Calculated properties

Within scalar-relativistic r²SCAN, an isolated pair of neutral Na and Sn atoms (lowest electronic state found) is found to have a highest occupied orbital energy (0.6 Å apart) of -4.92 eV, a highest occupied orbital energy (0.7 Å apart) of -5.09 eV, a highest occupied orbital energy (0.8 Å apart) of -5.56 eV, a highest occupied orbital energy (0.9 Å apart) of -4.83 eV, a highest occupied orbital energy (1 Å apart) of -4.24 eV and a highest occupied orbital energy (1.1 Å apart) of -4.19 eV. an amorphous oxide with a metal composition of In:Ga:Zn = 1:1:4 (defect-free) was studied in r²SCAN with semicore states (remark: such values missed their lab check, which had only other elements; a learned potential made the glass), where its mean size of the quadrupole coupling C_Q of ¹¹⁵In (mean over 4 quenched samples) equals 220 MHz, its mean size of the quadrupole coupling C_Q of ¹¹⁵In (lowest of 4 quenched samples) equals 207 MHz, its mean size of the quadrupole coupling C_Q of ¹¹⁵In (highest of 4 quenched samples) equals 233 MHz and its scatter (1σ) of the mean size of the quadrupole coupling C_Q of ¹¹⁵In (over 4 quenched samples) equals 11 MHz.